Calculated properties

Crystal & System & Functional & Remark & Result \\
\hline
formation of OH* and adsorbed atomic carbon from COH* on ruthenium (0001) precovered with O at an areal density of 9.8 at./nm² & supercell area of 1.02 nm² & RPBE//rev-vdW-DF2 & the barrier may be too high, as the path starts above the reactants' lowest state & activation barrier relative to the adsorbed reactant 2.36 eV; activation energy of the reverse reaction from the separately adsorbed products 1.07 eV; E$_{TS}$(covered) − E$_{TS}$(clean), both relative to the gas phase 1.67 eV \\
bond scission of adsorbed MoBr$_{3}$ that gives MoBr$_{2}$* and Br* on molybdenum (111) & - & rev-vdW-DF2 & this method missed its lab check; the saddle is mainly another motion than the bond's breaking & activation barrier relative to the adsorbed reactant 0.11 eV \\